DFT results

the copper selenide CuSe₂ (Pa3̄) was studied in r²SCAN, where its mean Cu Bader volume equals 12.2 Å3 and its mean Se Bader volume equals 22.7 Å3. Within r²SCAN, Nb4Co4Si7 (I4/mmm) is found to have a mean Nb Bader volume of 13.8 Å3, a mean Co Bader volume of 11.7 Å3 and a mean Si Bader volume of 13.0 Å3. Within r²SCAN+U, F₇Li₄OV₂ (Cm) is found to have a mean Li Bader volume of 3.1 Å3, a mean V Bader volume of 8.9 Å3, a mean O Bader volume of 15.2 Å3 and a mean F Bader volume of 14.5 Å3. Pt₃Au₅ intermetallic (P2/m) was studied in r²SCAN, where its mean Pt Bader volume equals 17.0 Å3 and its mean Au Bader volume equals 16.6 Å3. La2PtO4 (Cmce) was studied in r²SCAN, where its mean La Bader volume equals 18.0 Å3, its mean Pt Bader volume equals 20.3 Å3 and its mean O Bader volume equals 12.6 Å3. PtAgZn₂ intermetallic (Pmmm) was studied in r²SCAN, where its mean Pt Bader volume equals 19.1 Å3, its mean Ag Bader volume equals 17.1 Å3 and its mean Zn Bader volume equals 11.6 Å3. Within r²SCAN, the hafnium nitride Hf₅N₄ (I4/m) is found to have a mean Hf Bader volume of 13.6 Å3 and a mean N Bader volume of 12.0 Å3. C₁₂H₁₁N₃O₅ (P2₁) was studied in r²SCAN+rVV10, where its mean C Bader volume equals 9.6 Å3, its mean H Bader volume equals 4.8 Å3, its mean O Bader volume equals 16.2 Å3 and its mean N Bader volume equals 12.0 Å3. MgAg₂Ga intermetallic (Fm3̄m) was studied in r²SCAN, where its mean Mg Bader volume equals 5.9 Å3, its mean Ag Bader volume equals 22.2 Å3 and its mean Ga Bader volume equals 17.7 Å3. C₉H₁₈AgClN₆S₃ (R3c) was studied in r²SCAN+rVV10, where its mean Ag Bader volume equals 21.5 Å3, its mean C Bader volume equals 7.7 Å3, its mean N Bader volume equals 13.3 Å3, its mean H Bader volume equals 4.9 Å3, its mean S Bader volume equals 28.3 Å3 and its mean Cl Bader volume equals 29.1 Å3. Within r²SCAN, CrO₆SrTe (P3̄1c) is found to have a mean Sr Bader volume of 17.7 Å3, a mean Cr Bader volume of 6.8 Å3, a mean Te Bader volume of 8.7 Å3 and a mean O Bader volume of 14.9 Å3. the zirconium niobium oxide ZrNbO₄ (P2₁/c) was studied in r²SCAN, where its mean Zr Bader volume equals 10.2 Å3, its mean Nb Bader volume equals 10.5 Å3 and its mean O Bader volume equals 13.5 Å3. Br₂Nb₂SSe (Imm2) was studied in r²SCAN, where its mean Nb Bader volume equals 14.2 Å3, its mean Se Bader volume equals 27.8 Å3, its mean S Bader volume equals 24.9 Å3 and its mean Br Bader volume equals 30.0 Å3. Within r²SCAN, Ir₂Cu₃Zn₄ intermetallic (C2/m) is found to have a mean Ir Bader volume of 19.1 Å3, a mean Cu Bader volume of 11.6 Å3 and a mean Zn Bader volume of 11.0 Å3. C₁₂H₁₄AgF₆N₆P (C2/c) was studied in r²SCAN+rVV10, where its mean Ag Bader volume equals 23.3 Å3, its mean C Bader volume equals 8.2 Å3, its mean P Bader volume equals 2.2 Å3, its mean N Bader volume equals 12.7 Å3, its mean H Bader volume equals 5.8 Å3 and its mean F Bader volume equals 14.9 Å3. NbVAl₆ intermetallic (P4/mmm) was studied in r²SCAN, where its mean Nb Bader volume equals 20.8 Å3, its mean V Bader volume equals 14.9 Å3 and its mean Al Bader volume equals 14.2 Å3. Within r²SCAN, Er₂CoAl₃ intermetallic (P6₃/mmc) is found to have a mean Er Bader volume of 16.8 Å3, a mean Co Bader volume of 21.5 Å3 and a mean Al Bader volume of 18.2 Å3. Within r²SCAN+U, Al₂CaF₄H₂MnNa₂O₁₀P₂ (P1̄) is found to have a mean O Bader volume of 14.3 Å3 and a mean F Bader volume of 13.6 Å3. Within r²SCAN, Ba₂RhPtZn₆ intermetallic (Fm3̄m) is found to have a mean Ba Bader volume of 28.0 Å3, a mean Rh Bader volume of 23.3 Å3, a mean Pt Bader volume of 27.3 Å3 and a mean Zn Bader volume of 20.8 Å3. Within r²SCAN+rVV10, CeSb (Fm-3m) is found to have a mean Ce Bader volume of 23.5 Å3 and a mean Sb Bader volume of 43.6 Å3. Al₂Cu₂PdPtTi₂ (P4̄m2) was studied in r²SCAN, where its mean Ti Bader volume equals 9.7 Å3, its mean Pd Bader volume equals 22.8 Å3, its mean Pt Bader volume equals 26.0 Å3, its mean Cu Bader volume equals 15.1 Å3 and its mean Al Bader volume equals 7.8 Å3. Within r²SCAN, the niobium tin antimonide Nb₆SnSb (Amm2) is found to have a mean Nb Bader volume of 17.1 Å3, a mean Sn Bader volume of 22.8 Å3 and a mean Sb Bader volume of 24.1 Å3. Within r²SCAN+U, the rubidium sodium cerium oxide Rb₄NaCe₃O₈ (R3̄m) is found to have a mean Rb Bader volume of 24.2 Å3, a mean Na Bader volume of 8.9 Å3, a mean Ce Bader volume of 17.0 Å3 and a mean O Bader volume of 16.7 Å3. Y₃Au₂Zn₉ intermetallic (Immm) was studied in r²SCAN, where its mean Y Bader volume equals 16.0 Å3, its mean Au Bader volume equals 24.1 Å3 and its mean Zn Bader volume equals 17.0 Å3.